When CuAg2KO2 (I4/mmm) is calculated with SOGGA, the electronic density of states near the Fermi level (within about 0.2 eV) is 0.140 states/eV per atom.

When Lu2MgGeO6 (R3) is calculated with HSE06 hybrid DFT, the calculated minimum direct band gap is 6.101 eV.

When PdMoHf2 (Fm-3m) is calculated with OFR2, the E_form is -0.42 eV/atom.

When C15b Cu5Zr is calculated with SCAN+rVV10, the cell volume per atom is 12.9 Å³/atom.

We ran evGW@r2SCAN on Ga4GeP2Se (I-42m) and found that its calculated Eg is 1.73 eV.

We ran r2SCAN-L on ZnRhIrSi (F-43m) and found that its cell volume per atom is 13.2 Å³/atom.

We ran TASK on Cd2Mg2SeTe3 (Pmm2) and found that its hole effective mass mh* harmonically averaged over directions is 0.645 m_0.

We ran LAK on La6SnSiC2 (Fm-3m) and found that its cell volume per atom is 28.8 Å³/atom.